amorphous In-Ga-Zn oxide (In:Ga:Zn = 1:3:6), Zn atom (bonded to 4 O; 3.11 Å from the defect) at interstitial H (charge -1; as H on metal; nearest metals Zn at 1.6 Å, Zn at 1.6 Å, In at 2.7 Å, Zn at 3.1 Å and Zn at 3.2 Å) by HSE06 on r2SCAN geometries (remark: such values missed their lab check; a learned potential made the glass; usually not the lowest form at this charge; includes a lasting rearrangement of the glass) -> nuclear quadrupole coupling constant C_Q of ⁶⁷Zn 12.4 MHz